First-principles data

LDA gives HfNbW2N4 (space group P3m1) a calculated band gap of 0.0 eV.

HSE06 predicts that tetragonal SiS2 (-0.8% biaxial strain in the (100) plane) has a calculated band gap of 4.2 eV.

HSE06 predicts that Sr2Y2AgAuSe6 (space group Amm2) has a calculated band gap of 2.1 eV.

PBEsol+DMFT predicts that LiZrRhSn (space group F-43m) has a calculated band gap of 1.3 eV.

HISS gives NbMo4Pt2Cu (space group P-4m2) a calculated band gap of 0.0 eV.

PBEsol gives Ca2Al7GaO14 (space group P1) a calculated band gap of 3.9 eV.

LDA gives InAl3As4 (space group Amm2) a calculated band gap of 1.1 eV.

r2SCAN predicts that CaRh2InSi (space group I4mm) (at 5 GPa) has a calculated band gap of 0.0 eV.

HSE06 predicts that TeSeO4 (space group C2221) has a calculated band gap of 4.0 eV.

GLLB-SC predicts that Ba2HfS2Se2 (space group I4/mmm) (+2.4% biaxial strain in the (001) plane) has a calculated band gap of 1.8 eV.

DD-RSH-CAM predicts that ZnInAlS4 (space group I-4) (+3% biaxial strain in the (100) plane) has a calculated band gap of 3.8 eV.

RS-DDH predicts that B2NP (space group P-4m2) has a calculated band gap of 2.0 eV.

HSE06 predicts that PbZn3SSe3 (space group Pmm2) has a calculated band gap of 1.4 eV.

TASK gives BaYF5 (space group P4/mmm) (-2.25% biaxial strain in the (001) plane, other dimensions held) a calculated band gap of 8.7 eV.

QSGW gives InAlAsSb (space group Pmm2) (remark: doubtful: the k-mesh, or the interpolation on it, may be too coarse) a calculated band gap of 1.1 eV.

r2SCAN predicts that HfTiNbGe (space group P4mm) (on the lattice of HfTiNbSn) has a calculated band gap of 0.0 eV.

PBEsol+DMFT predicts that ZnBi2TiO6 (space group R3) has a calculated band gap of 3.7 eV.

MN15-L predicts that MgZn2Hg3Se4Te2 (space group Cm) has a calculated band gap of 0.8 eV.

HSEsol gives LaPdSi (space group I41md) a calculated band gap of 0.0 eV.

HSE06 predicts that PbCl3 (space group Fm-3m) has a calculated band gap of 1.0 eV.

HSE06 predicts that Li2InAlSe4 (space group I-42m) has a calculated band gap of 2.6 eV.

HSE06+D3(BJ) predicts that Ti3SSe5 (space group P3m1) (at 2 GPa) has a calculated band gap of 0.0 eV.

r²SCAN+D3(BJ)-ATM gives Sr3TaVO8 (space group R3m) a calculated band gap of 4.2 eV.

r2SCAN predicts that LiMgLaPd2 (space group I-4m2) (+0.8% uniaxial strain along [100]) has a calculated band gap of 0.0 eV.